HISS run on an O vacancy near the interface of amorphous Al2O3 on amorphous InGaZn4O7, 0.1 Å into the amorphous Al2O3 from interface 1, at a site bonded to 2 Al + 2 Zn (remark: one site in one model; one charge is only metastable; a nearby site is lower; a lower state of another sort isn't counted; not converged with the cell's size; a lower structure may be missing; the same calculation in HSE06 missed its lab check) finished: thermodynamic transition level ε(+2/+1) relative to the valence band maximum of amorphous InGaZn4O7 = 3.78 eV
HISS run on near-interfacial H_i defect in an a-HfO2/a-InGaZn4O7 stack, 3.4 Å from interface 1 in a-InGaZn4O7, bonded to 1 O for q = +1 and to 2 Zn for q = -1 (remark: one site in one model; one charge is only metastable; a charge may be bound only by the small cell; the same calculation in HSE06 missed its lab check) finished: thermodynamic transition level ε(+1/0) relative to the valence band maximum of amorphous InGaZn4O7 = 6.15 eV